Calculated properties

At the r2SCAN+D3(BJ)-ATM level, the (11-20) surface plane of Ti4GaC2Se (P-6m2) (7.8 Å thick layer) shows a work function of 3.5 eV.
At the r2SCAN meta-GGA level, Fe incorporated on the Cu sublattice (FeCu) in intermetallic Hf4PdCu (Cmmm) (site fraction 1/6) shows a DOS near EF (about ±0.4 eV) of 0.645 states/eV per atom.
According to DFT-LDA, the (110) surface plane of Zr3GeO (Cmcm) (6.7 Å thick layer) has a DOS near EF (about ±0.2 eV) of 0.890 states/eV per atom.
At the HSE06 hybrid DFT level, a free-standing 2D crystal of Co2Te2ClBr (Pmm2) (2 layers thick) shows a magnetization M of 0.1 μ_B/atom.
At the GGA-PBEsol level, Ag2Al2S3Te (C2) shows an atomic volume of 23 Å³ per atom.
At the GGA-PBEsol level, the (11-20) surface plane of copper tin phosphide Cu2SnP2 (P-3m1) (5.7 Å thick layer) shows a DOS near EF (about ±0.2 eV) of 0.552 states/eV per atom.
According to GFN1-xTB (tight binding), a neutral Mo-on-Se antisite defect (MoSe) (site 2 of 4) in tantalum tungsten molybdenum selenide TaW2MoSe8 (P-6m2) (36 atoms per supercell) (remark: doubtful: it relaxed to a cell whose proportions differ from the given one's by over 8%) has a DOS near EF (about ±0.4 eV) of 0.407 states/eV per atom.
At the PBE0 level, bct Si (I4/mmm) shows a calculated band gap of 1.6 eV. Experimentally, Si (phase not stated) has a band gap of 1.12 eV (near room temperature).
At the PET-OMat-S (machine-learned potential) level, K4Pd2H6BrCl (Imm2) shows a transverse elastic wave velocity in the polycrystal of 1.665 km s⁻¹ and a Debye temperature derived from elastic moduli of 201.3 K.
At the r2SCAN+rVV10 level, the (010) surface plane of intermetallic YHfNi2Al4 (Amm2) (8.1 Å thick layer) shows a calculated band gap of 0.0 eV.
At the r2SCAN meta-GGA level, Ni substituting for V (site 1 of 2) in MnV2ZrO6 (R3) (1 in 8) shows a total spin moment ms of the cell of 5 Bohr magnetons and a maximum local spin moment of 4.266 Bohr magnetons.
According to rev-vdW-DF2, the (0001) surface plane of vanadium (Im-3m) (10.6 Å thick layer) has a calculated band gap of 0.0 eV. Experimentally, bulk V (Im-3m) has a band gap of 0 eV (a metal, no gap).
At the GGA-PBEsol level, the (11-20) surface plane of cesium sodium cadmium antimonide CsNaCd2Sb2 (P-3m1) (7.3 Å thick layer) shows a DOS near EF (about ±0.2 eV) of 0.063 states/eV per atom.
At the r2SCAN meta-GGA level, TiAgIn (P63/mmc) shows an atomic volume of 19 Å³ per atom.
At the HSE06 hybrid DFT level, the (110) surface plane of intermetallic Mg4Sc5Al (P4/mmm) (5.0 Å thick layer) shows a DOS near EF (about ±0.2 eV) of 0.884 states/eV per atom.
At the r2SCAN meta-GGA level, the (001) surface of PtPd2Cu (Cmcm) (5.7 Å film) shows a calculated band gap of 0.0 eV.